GGA-PBE gives a 2D sheet of BiSbSeTe₂ [R3m] (2 layers) an electron affinity (EA) of 4.51 eV. SevenNet-l3i5 (machine-learned potential) gives cobalt-site platinum in B2 SiCo (1 in 16) a substitution energy E_sub of 1.38 eV.